Formula	Case	Method	Remark	Cl 2p3/2 core-level binding energy (CLBE, from the surface's pre-adsorption vacuum level, aligned to one measured peak) [eV]
fluorinated (-111) facet of m-HfO2 (θ_F = 18.3 nm⁻²)	Cl atom (bonded to Ta; Cl-Ta 2.26 Å; one of 2 alike) of intact adsorbed TaCl5, surface coverage 0.76 nm⁻²	HSE06 ΔSCF on r2SCAN+rVV10 geometries	its lab check passed, but had no case like this; the surface is metastable, as it has a lower form; partly dissociated, with a bond stretched by over 18%; a bond of the surface opens	206.57
hydroxyl-terminated α-Al2O3(0001) at a bridging OH coverage of 15.3 nm⁻²	Cl atom (in Cl2Zr; bonded to Zr; one of 2 alike) of the adsorbed product of the step O-H* + O-ZrCl3* → (O)2ZrCl2* + HCl (earlier: ZrCl4 binds at O-H and loses Cl as HCl), surface coverage 0.73 nm⁻²	PBEsol ΔSCF on r2SCAN+rVV10 geometries	its lab check passed, but had no case like this; the product may have lower forms	202.61
Si(100)-(2×1) with one OH and one H coadsorbed on each dimer in a non-alternating arrangement along the row	Cl atom (bonded to In; one of 3 alike) of intact adsorbed InCl3, surface coverage 0.85 nm⁻²	r2SCAN ΔSCF on r2SCAN+rVV10 geometries	its lab check passed, but had no case like this; the surface is metastable, as it has a lower form; less sure, as electrons probably drifted into a level that the hole pulls down	203.71